Formula  Space group  Theory  Remark  Density of states within about 0.4 eV of the Fermi level [states/eV per atom]  Highest zone-centre vibration of the computed cell [cm⁻¹]  Energy of mixing from Ag2CuGa2 and Au2CuGa2 in the I4mm structure [meV/atom]
orthorhombic Ag1 Au3 Cu2 Ga4  Amm2, no. 38  DFT-PBEsol  doubtful: it relaxed to a cell whose proportions differ from the given one's by over 8%  0.294  223.0  -3.282